Calculated properties

According to PBE+D3(BJ), Ga1 In1 S2 (space group P6₃mc, hexagonal) has a density of 4.337 g/cm3, a mean nearest-neighbor separation of 2.441 Å, a lattice constant a of 3.721 Å, a c lattice constant of 15.88 Å and a ⟨d_NN⟩ (S site, 3-fold coordination) of 2.441 Å.
In the lab, unstrained ScS (NaCl type, Fm-3m) shows a density of 3.66 g/cm³ (298 K). At the PBEsol level, B1 scandium monosulfide ((110) plane strained biaxially by +0.75%) shows a density of 3.707 g/cm3, a mean nearest-neighbor separation of 2.578 Å, a minimum first-shell distance around S of 2.578 Å, a d_max from S to its first coordination shell of 2.596 Å and a strain component in the direction normal to (110) of -0.613 %.
Measurements on TaB2 (P6/mmm) find a density of 12.6 g/cm³ (298 K) and a = 3.078, c = 3.265 Å (AlB2 type). At the PBEsol level, AlB2-type tantalum diboride (space group P6/mmm, hexagonal) shows a density of 12.39 g/cm3, a mean nearest-neighbor separation of 1.997 Å, a lattice constant a of 3.087 Å, a c lattice constant of 3.290 Å and a ⟨d_NN⟩ (Ta site, 12-fold coordination) of 2.425 Å.
According to PBEsol, In3 P1 Sb2 (space group P3m1, trigonal) has a density of 5.450 g/cm3, a mean nearest-neighbor separation of 2.682 Å, a lattice constant a of 4.458 Å, a c lattice constant of 10.95 Å and a ⟨d_NN⟩ (P site, 4-fold coordination) of 2.638 Å.
At the PBE level, As1 Ga1 Sn2 Y2 (space group Amm2, orthorhombic) shows a density of 6.402 g/cm3, a mean nearest-neighbor separation of 2.978 Å, a lattice constant a of 6.167 Å, a b of 4.415 Å, a c lattice constant of 10.67 Å and a ⟨d_NN⟩ (As site, 9-fold coordination) of 3.128 Å.
According to PBE, RuPtNiSi6 (space group P3m1) has a density of 6.443 g/cm3, a mean nearest-neighbor separation of 2.401 Å, a lattice constant a of 3.966 Å, a c lattice constant of 9.903 Å and a ⟨d_NN⟩ (Pt site, 8-fold coordination) of 2.502 Å.
According to PBE, Al1 C3 Ta1 Zr1 (space group C2/m, monoclinic) has a density of 8.123 g/cm3, a mean nearest-neighbor separation of 2.218 Å, a lattice constant a of 5.523 Å, a b of 9.643 Å, a c lattice constant of 5.461 Å and a β (conventional cell) of 109.6 °.
At the PBE level, Cr1 Fe1 La1 O4 (space group R3m, rhombohedral) shows a density of 5.298 g/cm3, a mean nearest-neighbor separation of 2.027 Å, a lattice constant a of 3.693 Å, a c lattice constant of 24.73 Å and a ⟨d_NN⟩ (La site, 6-fold coordination) of 2.398 Å.
At the PBE level, Al1 Fe1 Ni2 (space group P4/mmm, tetragonal) shows a density of 7.053 g/cm3, a mean nearest-neighbor separation of 2.498 Å, a lattice constant a of 2.677 Å, a c lattice constant of 6.579 Å and a ⟨d_NN⟩ (Al site, 12-fold coordination) of 2.551 Å.
According to PBEsol, Al3 Ni3 Ta1 Ti1 (space group R3m, rhombohedral) has a density of 7.497 g/cm3, a mean nearest-neighbor separation of 2.473 Å, a lattice constant a of 4.171 Å, a c lattice constant of 21.43 Å and a ⟨d_NN⟩ (Ta site, 14-fold coordination) of 2.798 Å.
According to PBEsol, Cs1 P2 Sc2 (space group I4/mmm, tetragonal) has a density of 3.213 g/cm3, a mean nearest-neighbor separation of 2.856 Å, a lattice constant a of 4.583 Å, a c lattice constant of 14.01 Å and a ⟨d_NN⟩ (Sc site, 4-fold coordination) of 2.572 Å.
At the r²SCAN level, Ag1 Al1 (space group Pm3̄m, cubic) shows a density of 6.857 g/cm3, a mean nearest-neighbor separation of 2.768 Å, a lattice constant a of 3.196 Å and a ⟨d_NN⟩ (Ag site, 8-fold coordination) of 2.768 Å.
According to LDA, Cd1 Pt2 Se3 (space group P3̄m1, trigonal) has a density of 10.24 g/cm3, a mean nearest-neighbor separation of 2.509 Å, a lattice constant a of 7.353 Å, a c lattice constant of 5.123 Å and a ⟨d_NN⟩ (Cd site, 6-fold coordination) of 2.838 Å.
At the PBE level, half-Heusler ScNiBi (space group F-43m) (-0.8% biaxial strain in the (001) plane) shows a density of 8.600 g/cm3, a mean nearest-neighbor separation of 2.696 Å, a minimum first-shell distance around Bi of 2.696 Å, a d_max from Bi to its first coordination shell of 2.696 Å and a strain component in the direction normal to (001) of 0.496 %.
According to r²SCAN, In8P3As5 (space group Pm) (Pm order with 54% unlike pairs) has a density of 5.246 g/cm3, a mean nearest-neighbor separation of 2.593 Å, a lattice constant a of 7.386 Å, a b of 4.266 Å, a c lattice constant of 14.14 Å and a β (conventional cell) of 100.0 °.
At the PBE+D3(BJ) level, Ta3VS8 (space group P3m1) shows a density of 6.568 g/cm3, a mean nearest-neighbor separation of 2.438 Å, a lattice constant a of 3.270 Å, a c lattice constant of 23.21 Å and a ⟨d_NN⟩ (S site, 3-fold coordination) of 2.438 Å.
When ZnS (α, P63mc) is measured, the density is 4.087 g/cm³. According to PBEsol, B1 zinc sulphide has a density of 5.131 g/cm3, a mean nearest-neighbor separation of 2.508 Å, a lattice constant a of 5.015 Å and a minimum distance from Zn to any other atom of 2.508 Å.
According to r²SCAN, Cd3 Sn1 Te4 (space group P4/mmm, tetragonal) has a density of 6.893 g/cm3, a mean nearest-neighbor separation of 3.031 Å, a lattice constant a of 4.362 Å, a c lattice constant of 12.23 Å and a ⟨d_NN⟩ (Cd site, 6-fold coordination) of 3.071 Å.
According to PBE+D3(BJ), TiPtS2Se2 (space group P2/m) has a density of 6.523 g/cm3, a mean nearest-neighbor separation of 2.456 Å, a lattice constant a of 5.676 Å, a b of 3.545 Å, a c lattice constant of 5.899 Å and a β (conventional cell) of 94.17 °.
According to r²SCAN, Cd1 Cu1 (space group Pm3̄m, cubic) ((001) plane strained biaxially by +0.5%) has a density of 9.275 g/cm3, a mean nearest-neighbor separation of 2.735 Å, a minimum first-shell distance around Cu of 2.735 Å, a d_max from Cu to its first coordination shell of 2.735 Å and a strain component in the direction normal to (001) of -0.584 %.
At the PBE level, B1 Co1 Pd1 (space group Fmmm, orthorhombic) shows a density of 9.272 g/cm3, a mean nearest-neighbor separation of 2.245 Å, a lattice constant a of 4.636 Å, a b of 7.314 Å, a c lattice constant of 7.444 Å and a ⟨d_NN⟩ (Pd site, 15-fold coordination) of 2.628 Å.
According to PBE, Al2 N5 Sc1 Y2 (space group C2/m, monoclinic) has a density of 4.758 g/cm3, a mean nearest-neighbor separation of 2.105 Å, a lattice constant a of 10.98 Å, a b of 3.135 Å, a c lattice constant of 7.637 Å and a β (conventional cell) of 112.9 °.
According to rev-vdW-DF2, lead hafnate (PbHfO₃) (space group P4mm, tetragonal) has a density of 10.11 g/cm3, a mean nearest-neighbor separation of 2.150 Å, a lattice constant a of 4.123 Å, a c lattice constant of 4.188 Å and a mean first-shell distance ⟨R⟩ for the Hf site of 1.997 Å.
According to PBE, Hf1 O3 Zn1 (space group Cm, monoclinic) has a density of 7.597 g/cm3, a mean nearest-neighbor separation of 1.981 Å, a lattice constant a of 14.04 Å, a b of 3.228 Å, a c lattice constant of 5.823 Å and a β (conventional cell) of 104.7 °.